Computed values

PBEsol gives a (0 1 0)-oriented surface of La3RuTe [C2/m, #12] (6.5 Å film) an E_vac − E_F of 2.92 eV.
MS-B86bl gives La2Rh2In [P4/mbm] (remark: doubtful) a DOS within ~0.2 eV of E_F of 0.570 states/eV per atom.
PBEsol predicts that a neutral In-on-Al antisite in InGa2AlSb4 [P-4m2] (32-atom cell) has a calculated energy gap between occupied and unoccupied states of 0.036 eV.
HSE06 gives Ag4Ge2S4TeSe [Cm, #8] an average distance d_avg from Se to the 4 nearest atoms of 2.612 Å and an average distance d_avg from Te to the 4 nearest atoms of 2.719 Å.